Calculated properties

4H-SiC (space group P63mc), Mg on Si's site next to interstitial C, 4H polytype, charge +1, spin 1/2, on the quasi-cubic site of Si, about Cs symmetry, nucleus: Si with 4 C at 1.88 to 1.91 Å, 2.39 Å from the atom with the most spin by DD-PBE0 on HSE06 geometries (remark: the isotropic part lacks core polarization) => ²⁹Si isotropic hyperfine coupling constant -58.0 MHz, ²⁹Si anisotropic HFCC A_aniso (A∥ = A_iso + 2A_aniso) -4.10 MHz
splitting of chemisorbed CH3NHCH2CH2N(CH3)CH3 into adsorbed CH3N(CH3)CH2CH2NCH3 and a hydrogen adatom on Al-terminated NiAl(100) by harmonic transition-state theory on RPBE//rev-vdW-DF2 => log10(k_1/s⁻¹), forward step, T = 200 °C 7.3, log10(k_1/s⁻¹), forward step, T = 300 °C 8.4, log10(k_1/s⁻¹), forward step, T = 400 °C 9.3, log10 of the backward rate constant in site⁻¹ s⁻¹ at 300 °C and unit coverages 1.9, log10 of the reaction probability per incident gas molecule at 300 °C -6.9
Ti3SiC2 (space group P6_3/mmc), interstitial beryllium diffusion by DFT-r2SCAN => Be magnetic moment at the saddle point 0 Bohr magnetons, relaxation volume at the saddle point 6.5 Å^3, minimum Be-Si distance at the transition state 2.10 Å, minimum Be-Ti distance at the transition state 2.43 Å
Ge(111), with one H on each top Ge atom, etch step (*Ge)GeHCl2 + H2O(g) → *GeH + GeHCl2(OH)(g) (H2O breaking the last Ge-Ge back bond), 1.25 nm² cell by HSE06-D3(BJ)//r²SCAN+rVV10 (remark: not checked against measurements) => adsorption energy E_ads before reaction (negative = exothermic) -0.24 eV, relative energy of the separated products (separated reactants = 0) 0.73 eV, energy of reaction from infinitely separated reactants to surface-bound products prior to desorption 0.37 eV, E_des of the gaseous product 0.36 eV